DFT results

With LAK on r2SCAN geometries, we obtain for a Zn atom (bonded to 4 O; 2.51 Å from the defect) (the lower in coupling of 2 such) at interstitial H (charge -1; as a hydroxyl; nearest metals Zn at 2.5 Å, Zn at 2.5 Å, Zn at 2.6 Å, Zn at 2.6 Å and Zn at 3.1 Å) in non-crystalline Ga-Zn oxide of metal composition Ga:Zn = 1:5 (remark: such values missed their lab check; a learned potential made the glass; metals trap two of the electrons, and in HSE06 such forms are almost never as stable as charge +1; includes a lasting rearrangement of the glass) a ⁶⁷Zn quadrupole coupling C_Q (eQV_zz/h) of -19.0 MHz.
Calculations on gaseous GeH2F2 (name: difluorogermane) with ωB97M-V without VV10//ωB97X-D3(BJ) (remark: not checked against measurements) yield an orientationally averaged static electronic polarizability of 4.46 Å³.
With HSE06 on r2SCAN geometries, we obtain for an In atom (bonded to 4 O; to 5 O without the defect; 2.55 Å from the defect) at an O vacancy (charge 0; the missing O was bonded to 1 In and 2 Zn; nearest metals Zn at 1.7 Å, Zn at 1.7 Å, In at 2.5 Å, Ga at 3.6 Å and Zn at 3.6 Å) in amorphous InGaZnO$_4$ quenched at 270 K/ps (remark: such values missed their lab check, which had only other elements; a learned potential made the glass) a C_Q(¹¹⁵In) of -341 MHz.
Calculations on the gas-phase reaction Pb(NMe2)2 → PbH(NMe2) + MeN=CH2 with transition-state theory on r2SCAN-D4//PBE0-D3(BJ) (remark: not checked against measurements) yield a log10[k∞(200 °C)/s⁻¹] of 0.1, a log10[k∞(300 °C)/s⁻¹] of 2.5 and a log10[k∞(400 °C)/s⁻¹] of 4.1.
Calculations on zirconium at the coincidence interface joining Ru(0001) to β-Si$_3$N$_4$(0001) (minimum-energy interstitial site, 1 solute atom/1.58 nm², supercell matching 25:3 surface cells, rotation θ = 30°, ε(Si$_3$N$_4$) = 2.6%, 2.6%) with DFT-r2SCAN (remark: not checked against measurements; an idealized interface, with no sites tried inside the Si3N4) yield a segregation energy from substitutional solution in bulk ruthenium (negative when the solute is bound) of -2.42 eV.
Calculations on one Kr atom in B- and P-doped silica glass with B:P:Si = 3:2:14 (simulated as Si$_{28}$B$_6$P$_4$O$_{75}$) with r2SCAN+rVV10 (remark: not checked against measurements; the glass is a bond-switching model) yield a dissolution energy at the most favourable site (referenced to the free gas, negative for binding, 5-cell median) of -0.23 eV and a median solution energy over 5 cells with zero-point correction (most favourable site in each, relative to the free gas, negative if bound) of -0.22 eV.
Calculations on the loss of one H atom from adsorbed SiHF$_2$ to the Ru(0001) surface, leaving SiF$_2$* and H* with rev-vdW-DF2 (remark: this method missed its lab check) yield a reaction barrier measured from the adsorbed reactant of 0.01 eV.
With PBE0-D3(BJ) on r2SCAN+rVV10 geometries, we obtain for the reaction Mg-O + H2O → Mg-OH + H-O of one molecule with one Mg-O bond in amorphous MgAl$_2$O$_4$ network (at one typical 2.08 Å bond of the attacked MgO5 unit, leaving-group O attached to 1 Al and 3 Mg, its other bonds at 89°, 109° and 128° to this one) (remark: barely checked against measurements; a learned potential made the glass; other bonds change too; probably about 0.2 eV too low, to judge by coupled cluster on molecules; the search is unsure in glasses with a metal) a relative TS energy ΔE$_{TS}$ (w.r.t. the gas-phase reactant and guest-free glass) of 1.18 eV.
Calculations on a C-on-Si substitution paired with interstitial Cu in alpha-quartz SiO$_2$ (space group P3$_2$21) (charge +2, spin 1/2, about C1 symmetry, nucleus: O with 2 Si at 1.65 to 1.68 Å and 1 Cu at 2.14 Å, 2.14 Å from the atom with the most spin) with DFT-HSE06 yield a net p-electron spin within the atom's projector augmented-wave sphere of 0.056 electrons.
Calculations on an O atom (in CHO2; bonded to C, and to 2 Zn of the surface) of reacted HCOOH (split into CHO2 (on Zn) and H (on O)) on fluorinated wurtzite ZnO(10-10), with 11.9 F per nm² (coverage 0.75 per nm²) with r2SCAN on r2SCAN+rVV10 geometries (remark: the surface is metastable, as it has a lower form; other products may be lower) yield a ground-state QTAIM charge of O of -1.26 e, a net Bader charge of the core-ionized oxygen atom, core-hole charge included of -0.75 e and an increase in the adsorbate's Bader electron population with the core hole (an overestimate of the charge transfer) of 0.26.
With r2SCAN + T-matrix and Boltzmann transport, we obtain for a S-on-N substitution in wurtzite AlN (space group P6$_3$mc) (defects of charge +1 at 1×10²⁰ cm⁻³, no scattering by free electrons or holes, mean over crystal directions) (remark: this method missed its lab check on dopants that give free carriers; the defect's scattering is probably a little low) a κ$_L$ (300 K, boundary MFP 20 nm) of 29.3 W m-1 K-1, a κ$_L$ (300 K, boundary MFP 100 nm) of 63.0 W m-1 K-1 and a κ$_L$ (300 K, boundary MFP 1000 nm) of 116 W m-1 K-1.
With DD-PBE0, we obtain for vacant O site in amorphous In$_2$O$_3$ (simulation cell of 180 atoms, sample ID 5) (remark: a learned potential made the glass; not checked against measurements) an effective long-range hopping barrier with the deepest site as energy zero, charge +2 of 1.15 eV.
With HSE06 (relaxed in HSE06), we obtain for oxygen vacancy in amorphous mixed Ga–Zn oxide, metal ratio Ga:Zn = 1:2 (electron chemical potential at the CBM, ½O$_2$ as the reservoir) (remark: a learned potential made the glass; not checked against measurements) a σ(E$_f$) at the most stable site across samples, q = +2 of 0.29 eV and a σ(E$_f$) at the most stable site across samples, q = 0 of 0.10 eV.
With PBEsol on r2SCAN+rVV10 geometries, we obtain for a slab model of the cubic HfO$_2$ (110) surface (Fm-3m, free-standing, 8 cation layers) (H$_2$O coverage of 2 per 36 Å² on each side) (remark: not checked against measurements) a parent bulk phase energy with the monoclinic (P21/c) bulk set to zero of 203.4 meV per cation.
Calculations on the reaction Ru(acac)2* → Ru(CH3C(O)CC(CH3)O)(acac)* + H* on Al-terminated RuAl(100) (acac: acetylacetonate) with rev-vdW-DF2 (remark: this method puts whole depositions too far uphill) yield a surface reaction energy ΔE, each adsorbate in its own cell of -0.07 eV.
Calculations on one impact of a neutral 25 eV Ar atom on clean W(110) surface (0° off-normal, 0 K slab, initial line of flight 0.87 Å from W in the top layer and 0.84 Å from W at z = 2.1 Å, depth z positive into the slab from the outermost host atom) with r2SCAN molecular dynamics (remark: one trajectory, not a mean) yield a slab kinetic energy at 36.6 fs of 6.48 eV, a slab kinetic energy at 45.7 fs of 7.19 eV, a slab kinetic energy at 62.5 fs of 4.74 eV, a slab kinetic energy at 77.8 fs of 4.54 eV, a slab kinetic energy at 85.4 fs of 4.52 eV and a slab kinetic energy at 100.5 fs of 3.27 eV.